Task: estimate the DFT-PBEsol result for LaInSi2 [P-3m1] (-3% biaxial strain in the (11-20) plane).
Answer: volume 22.2 Å³ per atom